| crystal | symmetry | case | method | remark | ²⁷Al isotropic hyperfine coupling constant [MHz] | b(²⁷Al) = (A<sub>∥</sub> − A<sub>iso</sub>)/2 [MHz] |
|---|---|---|---|---|---|---|
| alpha-Al2O3 | R-3c | Ge on Al's site next to Hf on Al's site, charge +1, spin 1/2, about C3 symmetry, nucleus: Al with 6 O at 1.81 to 2.03 Å, 3.77 Å from the atom with the most spin, mean of 3 alike | HSE06 hybrid DFT | this charge is never the stable one; the isotropic part lacks core polarization | 7.61 | 0.90 |
| 2H-aluminium nitride | - | pair made of Zn on the Al site and Zn on the Al site (Zn<sub>Al</sub>–Zn<sub>Al</sub>), charge 0, spin 1, about Cs symmetry, nucleus: Al with 4 N at 1.87 to 1.90 Å, 1.87 Å from the atom with the most spin, mean of 2 alike | DD-PBE0 on HSE06 geometries | sensitive to the k-mesh; the isotropic part lacks core polarization | -13.1 | 0.52 |